Simulation summary

Cl on O's site in amorphous InGaZnO4 (cooled at 270 K/ps), at an O site originally bonded to Ga at 1.83 Å, Zn at 2.02 Å, In at 2.14 Å, In at 2.21 Å, Fermi level at the conduction band minimum, against ½Cl2 and ½O2 / DD-PBE0 (remark: a learned potential made the glass; not checked against measurements; one site in one model) / formation energy at charge +1 3.42 eV